Crystal  Case  Theory  Remark  Shortest bond length between an S atom of the adsorbate and an Ir atom of the surface [Å]
SF$_{4}$ on clean Ir(111)  associative (non-dissociative) adsorption at 0.98 nm⁻²  rev-vdW-DF2  at best metastable, as a reacted form is lower in r2SCAN+rVV10  2.23